Computed values

Compound  Case  Method  Remark  Ga 1s binding energy shift without final-state effects, relative to the Ga average in the defect-free film [eV]  Initial-state contribution to the Ga 1s binding energy shift, referenced to the same atom with no defect present [eV]
InGaZnO4 in the amorphous phase  Ga atom (bonded to 4 O; 2.27 Å from the defect) at interstitial H (charge -1; as a hydroxyl; nearest metals Ga at 2.3 Å, Ga at 2.4 Å, Ga at 2.7 Å, Zn at 2.7 Å and Zn at 2.7 Å)  r2SCAN  not checked against measurements; a learned potential made the glass; the structure isn't a minimum in HSE06; it may ionize in a larger cell; metals trap two of the electrons, and in HSE06 such forms are almost never as stable as charge +1; includes a lasting rearrangement of the glass; without the cell's charged background, about 0.2 eV higher per unit of positive charge; with the core hole its sign may differ  0.29  0.12